Computed values

Crystal	System	Theory	Nb Hirshfeld charge [e]	Hirshfeld charge of the lone O atom attached to the central Nb atom [e]	Hirshfeld charge of the lone H atom attached to the central Nb atom [e]	Hirshfeld charge on each isopropoxo ligand [e]
gaseous Nb(O)H(OiPr)2	name: hydridodiisopropoxooxoniobium	ωB97X-D3(BJ)	0.85	-0.42	-0.17	-0.13